{"formula": "cubic RuAl", "sg": "Pm-3m, No. 221", "case": "vacancy-mediated migration of titanium, Ti substituting for Ru together with an Ru vacancy as the initial state, whose lowest-energy solute-vacancy complex places Ti on an Al site", "xc": "RPBE on r2SCAN geometries", "remark": "the same calculation in r2SCAN missed its lab check; an upper bound", "activation energy for diffusion with a frozen-in vacancy concentration [eV]": 1.90}
{"formula": "ScAl", "sg": "Pm-3m", "case": "W migration by the vacancy mechanism, on Al's site, paired with a vacancy of Al", "xc": "r²SCAN", "remark": "this method missed its lab check; the whole cell distorts, so it may depend on the cell's size; an upper bound", "activation energy for diffusion with a frozen-in vacancy concentration [eV]": 3.10}
{"formula": "hexagonal TaN", "sg": "P-6m2, No. 187", "case": "vacancy-mediated migration of iridium, occupying the N lattice site, associated with a missing N atom", "xc": "RPBE on r2SCAN geometries", "remark": "the same calculation in r2SCAN missed its lab check", "activation energy for diffusion with a frozen-in vacancy concentration [eV]": 2.34}
{"formula": "cubic NiSi2", "sg": "Fm-3m, No. 225", "case": "vacancy-mediated migration of gold, occupying the Si lattice site, associated with a missing Si atom", "xc": "PBEsol on r2SCAN geometries", "remark": "the same calculation in r2SCAN missed its lab check", "activation energy for diffusion with a frozen-in vacancy concentration [eV]": 1.58}
{"formula": "Nb4N3", "sg": "I4/mmm", "case": "Re migration by the vacancy mechanism, on Nb's site, paired with a vacancy of Nb", "xc": "RPBE on r2SCAN geometries", "remark": "the same calculation in r2SCAN missed its lab check", "activation energy for diffusion with a frozen-in vacancy concentration [eV]": 3.32}
{"formula": "TiSi", "sg": "Pnma", "case": "Cd migration by the vacancy mechanism, on Si's site, paired with a vacancy of Si, axes b < c < a", "xc": "PBEsol on r2SCAN geometries", "remark": "the same calculation in r2SCAN missed its lab check; an upper bound", "activation energy for diffusion with a frozen-in vacancy concentration [eV]": 2.95}
{"formula": "cubic RuSi", "sg": "Pm-3m, No. 221", "case": "vacancy-mediated migration of molybdenum, occupying the Si lattice site, associated with a missing Si atom", "xc": "optB86b-vdW on r2SCAN geometries", "remark": "the same calculation in r2SCAN missed its lab check; an upper bound", "activation energy for diffusion with a frozen-in vacancy concentration [eV]": 2.66}
{"formula": "hexagonal Pd2Si", "sg": "P-62m, No. 189", "case": "vacancy-mediated migration of tin, occupying the Pd lattice site, associated with a missing Pd atom", "xc": "optB86b-vdW on r2SCAN geometries", "remark": "the same calculation in r2SCAN missed its lab check; an upper bound", "activation energy for diffusion with a frozen-in vacancy concentration [eV]": 0.99}
{"formula": "tetragonal Ti2CN", "sg": "I41/amd, No. 141", "case": "vacancy-mediated migration of magnesium, ordered compound, not a random alloy, X_Ti–V_Ti pair (X = migrating atom)", "xc": "optB86b-vdW on r2SCAN geometries", "remark": "the same calculation in r2SCAN missed its lab check", "activation energy for diffusion with a frozen-in vacancy concentration [eV]": 4.44}
{"formula": "TiB2", "sg": "P6/mmm", "case": "Ta migration by the vacancy mechanism, on Ti's site, paired with a vacancy of Ti", "xc": "PBEsol on r2SCAN geometries", "remark": "the same calculation in r2SCAN missed its lab check; may not be converged with the cell's size", "activation energy for diffusion with a frozen-in vacancy concentration [eV]": 7.49}
{"formula": "orthorhombic Ni2Si", "sg": "Pnma, No. 62", "case": "vacancy-mediated migration of rhodium, Ni-site species + V_Ni pair, cell setting with b < a < c", "xc": "PBEsol on r2SCAN geometries", "remark": "the same calculation in r2SCAN missed its lab check", "activation energy for diffusion with a frozen-in vacancy concentration [eV]": 1.19}
{"formula": "cubic RuTi", "sg": "Pm-3m, No. 221", "case": "vacancy-mediated migration of rhodium, occupying the Ru lattice site, associated with a missing Ru atom", "xc": "PBEsol on r2SCAN geometries", "remark": "the same calculation in r2SCAN missed its lab check; an upper bound", "activation energy for diffusion with a frozen-in vacancy concentration [eV]": 4.11}
{"formula": "hexagonal V2AlC", "sg": "P63/mmc, No. 194", "case": "vacancy-mediated migration of lanthanum, occupying the Al lattice site, associated with a missing Al atom", "xc": "r²SCAN", "remark": "this method missed its lab check; may not be converged with the cell's size", "activation energy for diffusion with a frozen-in vacancy concentration [eV]": -0.03}
{"formula": "cubic Mo3Si", "sg": "Pm-3n, No. 223", "case": "vacancy-mediated migration of zinc, occupying the Mo lattice site, associated with a missing Mo atom", "xc": "RPBE on r2SCAN geometries", "remark": "the same calculation in r2SCAN missed its lab check; an upper bound", "activation energy for diffusion with a frozen-in vacancy concentration [eV]": 1.70}
{"formula": "cubic ZrC", "sg": "Fm-3m, No. 225", "case": "vacancy-mediated migration of bismuth, occupying the C lattice site, associated with a missing C atom", "xc": "RPBE on r2SCAN geometries", "remark": "the same calculation in r2SCAN missed its lab check", "activation energy for diffusion with a frozen-in vacancy concentration [eV]": 3.08}
{"formula": "hexagonal NbSi2", "sg": "P6222, No. 180", "case": "vacancy-mediated migration of zinc, occupying the Si lattice site, associated with a missing Si atom", "xc": "optB86b-vdW on r2SCAN geometries", "remark": "the same calculation in r2SCAN missed its lab check", "activation energy for diffusion with a frozen-in vacancy concentration [eV]": 0.76}
{"formula": "AuAl2", "sg": "Fm-3m", "case": "Si migration by the vacancy mechanism, on Al's site, paired with a vacancy of Al", "xc": "optB86b-vdW on r2SCAN geometries", "remark": "the same calculation in r2SCAN missed its lab check", "activation energy for diffusion with a frozen-in vacancy concentration [eV]": 0.86}
{"formula": "VN", "sg": "P-6m2", "case": "Rh migration by the vacancy mechanism, on N's site, paired with a vacancy of N", "xc": "optB86b-vdW on r2SCAN geometries", "remark": "the same calculation in r2SCAN missed its lab check; may not be converged with the cell's size; an upper bound", "activation energy for diffusion with a frozen-in vacancy concentration [eV]": 2.38}
{"formula": "NbN", "sg": "P-6m2", "case": "Cd migration by the vacancy mechanism, on N's site, paired with a vacancy of N", "xc": "optB86b-vdW on r2SCAN geometries", "remark": "the same calculation in r2SCAN missed its lab check; an upper bound; a structure wasn't relaxed in its final electronic state", "activation energy for diffusion with a frozen-in vacancy concentration [eV]": 2.06}
{"formula": "hexagonal MoC", "sg": "P-6m2, No. 187", "case": "vacancy-mediated migration of lanthanum, occupying the Mo lattice site, associated with a missing Mo atom", "xc": "RPBE on r2SCAN geometries", "remark": "the same calculation in r2SCAN missed its lab check", "activation energy for diffusion with a frozen-in vacancy concentration [eV]": 1.51}
{"formula": "orthorhombic IrSi", "sg": "Pnma, No. 62", "case": "vacancy-mediated migration of zinc, Si-site species + V_Si pair, cell setting with b < a < c", "xc": "RPBE on r2SCAN geometries", "remark": "the same calculation in r2SCAN missed its lab check", "activation energy for diffusion with a frozen-in vacancy concentration [eV]": 0.71}
{"formula": "trigonal Ta2C", "sg": "P-3m1, No. 164", "case": "vacancy-mediated migration of lanthanum, occupying the Ta lattice site, associated with a missing Ta atom", "xc": "RPBE on r2SCAN geometries", "remark": "the same calculation in r2SCAN missed its lab check", "activation energy for diffusion with a frozen-in vacancy concentration [eV]": 2.08}
{"formula": "TiSi2", "sg": "Cmcm", "case": "W migration by the vacancy mechanism, on Ti's site, paired with a vacancy of Ti, axes a < c < b", "xc": "r²SCAN", "remark": "this method missed its lab check; an upper bound", "activation energy for diffusion with a frozen-in vacancy concentration [eV]": 5.19}
{"formula": "cubic IrAl", "sg": "Pm-3m, No. 221", "case": "vacancy-mediated migration of cadmium, occupying the Al lattice site, associated with a missing Al atom", "xc": "optB86b-vdW on r2SCAN geometries", "remark": "the same calculation in r2SCAN missed its lab check", "activation energy for diffusion with a frozen-in vacancy concentration [eV]": 2.23}
{"formula": "trigonal V2N", "sg": "P-31m, No. 162", "case": "vacancy-mediated migration of gold, occupying the V lattice site, associated with a missing V atom", "xc": "r²SCAN", "remark": "this method missed its lab check", "activation energy for diffusion with a frozen-in vacancy concentration [eV]": 2.05}
{"formula": "hexagonal WC", "sg": "P-6m2, No. 187", "case": "vacancy-mediated migration of antimony, occupying the W lattice site, associated with a missing W atom", "xc": "optB86b-vdW on r2SCAN geometries", "remark": "the same calculation in r2SCAN missed its lab check", "activation energy for diffusion with a frozen-in vacancy concentration [eV]": 3.38}
{"formula": "cubic HfC", "sg": "Fm-3m, No. 225", "case": "vacancy-mediated migration of palladium, occupying the C lattice site, associated with a missing C atom", "xc": "RPBE on r2SCAN geometries", "remark": "the same calculation in r2SCAN missed its lab check", "activation energy for diffusion with a frozen-in vacancy concentration [eV]": 3.22}
{"formula": "hexagonal MoP", "sg": "P-6m2, No. 187", "case": "vacancy-mediated migration of magnesium, occupying the Mo lattice site, associated with a missing Mo atom", "xc": "PBEsol on r2SCAN geometries", "remark": "the same calculation in r2SCAN missed its lab check; a structure wasn't relaxed in its final electronic state; a saddle isn't fully relaxed", "activation energy for diffusion with a frozen-in vacancy concentration [eV]": 3.90}